We ran r2SCAN+D3(BJ) on hexagonal BrHISc (space group P63mc, No. 186) and found that its reciprocal of the direction-averaged inverse hole effective mass is 0.831 m0.